When substitutional Ir on the Ge site in Ge4SeS3 (P-1, No. 2) (an ordered alloy, on the 2i site with 2 S + 1 Se neighbours at a mean 2.48 Å) is calculated with DD-RSH-CAM, the distance from the Ir atom to its nearest neighbour, S (charge -2) is 2.34 Å, the displacement of the Ir atom from the lattice site (charge -2) is 0.91 Å, the distance from the Ir atom to its nearest neighbour, S (charge -3) is 2.32 Å and the displacement of the Ir atom from the lattice site (charge -3) is 0.93 Å.